First-principles data

| crystal | space group | system | theory | remark | result |
|---|---|---|---|---|---|
| V₅RuGa₂ | P-4m2 | Fe substituting for vanadium (Fe_V) (site 1 of 2), 1/20 substitution | r²SCAN | - | density of states within about 0.4 eV of the Fermi level 0.842 states/eV per atom |
| AlNbCN | P3m1 | - | r2SCAN+SOC | - | density of states within about 0.4 eV of the Fermi level 0.458 states/eV per atom |
| Sr₂Au₄Ge₃As | C222 | Ga substituting for Ge (Ga_Ge) (4-fold site), 1/9 substitution | GGA-PBEsol | - | density of states within about 0.4 eV of the Fermi level 0.380 states/eV per atom |
| Sc₄RuCu₂Ga | R-3m | - | DFT-LDA | - | density of states within about 0.4 eV of the Fermi level 0.631 states/eV per atom |
| Mg₂IrAl₃ | R-3m | Au substituting for Ir (Au_Ir), 1/8 substitution | GGA-PBEsol | - | density of states within about 0.4 eV of the Fermi level 0.374 states/eV per atom |
| Sc₈Sn₂SeS₅ | Immm | - | r²SCAN | - | density of states within about 0.4 eV of the Fermi level 0.435 states/eV per atom; energy of mixing from Sc4SnSe3 and Sc4SnS3 in the Cmmm structure 16.71 meV/atom |
| Ti5In2N3 | R-3m | Bi substituting for In, 1 in 8 | DFT-LDA | - | density of states within about 0.4 eV of the Fermi level 0.560 states/eV per atom |
| La₂Rh₄GaSn₃ | C222 | As substituting for Sn (As_Sn) (4-fold site), 1/9 substitution | r²SCAN | - | density of states within about 0.4 eV of the Fermi level 0.634 states/eV per atom |
| SrPuO₄ | R-3m | Ta substituting for Pu (Ta_Pu), 14.3% Ta substitution | GGA-PBEsol | doubtful | density of states within about 0.4 eV of the Fermi level 0.490 states/eV per atom; spin polarisation near the Fermi level 99.65 % |
| MnPd6Al | P4/mmm | neutral Al-on-Mn antisite, 32-atom cell | GGA-PBEsol | - | density of states within about 0.4 eV of the Fermi level 0.786 states/eV per atom; spin polarisation near the Fermi level 9.10 %; net spin moment of the cell 11.61 μB; largest spin moment on one atom 3.772 μB |
| CuNiIrS4 | Imma | - | HSEsol | - | density of states within about 0.4 eV of the Fermi level 0.227 states/eV per atom |
| Ti₃NbAl₂C₂ | P3m1 | Zr substituting for Nb (Zr_Nb), 1/4 substitution | r²SCAN | - | density of states within about 0.4 eV of the Fermi level 0.374 states/eV per atom |